DFT results

With rev-vdW-DF2, we obtain for adsorbed HfI<sub>3</sub> on Hf/N-terminated HfN(100) a shortest bond from adsorbate Hf to surface N of 2.12 Å, a shortest bond from adsorbate Hf to surface Hf of 3.11 Å, a shortest bond from adsorbate I to surface Hf of 2.97 Å and a longest Hf-I bond length within the adsorbate of 2.94 Å.